First-principles data

monoclinic Ag2GeS3 (space group Cc) / r2SCAN / bulk modulus K: 37 GPa
monoclinic Na2ZnGeO4 (space group Pc) / r2SCAN+rVV10 / max. k_t²: 14.2 % / largest d_33 over all crystal orientations: 19.8 pC/N / maximum longitudinal piezoelectric stress coefficient: 1.02 C/m² / maximum effective transverse piezoelectric coefficient e31,f: 1.25 C/m² / largest g_33 over all crystal orientations: 227.5 mV m/N / (e31,f²/ε)_max: 23.2 GPa
LaMg11Rh (space group C2/m) / r2SCAN / λ_ep⟨(ħω)²⟩: 115 meV² / logarithmic average phonon frequency ω_log in r2SCAN, including any spin-orbit correction: 14.6 meV
monoclinic Zn2Si2SbAs3 (space group C2) / strained cells' stresses (r2SCAN) / longitudinal elastic modulus (AMSET input): 129 GPa
BaBi2Ta2O9 (space group I4/mmm) / a calculation of effective masses (r2SCAN on HSE06's structure, without spin-orbit coupling) (remark: or more) / effective hole mass m_h* along the direction of largest mass: 50 m_0
rhombohedral Y2CH (10-17) surface (space group R-3m) / PBEsol / γ_surf: 1.1 J/m²
monoclinic Ca3Mn2WO9 (space group P2_1/c) / r2SCAN+U / formation energy: -2.7 eV/atom
Hf2Si (space group I4/mcm), (101) surface / r2SCAN / γ_surf: 2.3 J/m²
rhombohedral Bi3AsTe6 (space group R3m) / optB86b-vdW / magnetic moment per atom: 0.0 μB per atom
tetragonal Ga2GeTe (113) surface (space group P-4m2) / r2SCAN+rVV10 / γ_surf: 0.8 J/m²
cubic HgTe (211) surface (space group F-43m) / PBEsol / γ_surf: 0.2 J/m²
orthorhombic Pr2MgGe3 (space group Pnma) / Meep, on r2SCAN / WGP extinction ratio at 193 nm: 15.0 dB / 193 nm transmittance as a wire-grid polarizer: 30 %